First-principles data

Compound	System	Functional	Remark	Length of the shortest adsorbate-to-surface As-Ta bond [Å]
AsH3 on Ta-ended bare θ-TaN(0001)	coverage 1.12 per nm², reacted: split into AsH (on Ta) and 2 × H (on Ta), 2 As-H bonds opened	vdW-DF2	the surface is metastable, as it has a lower form	2.68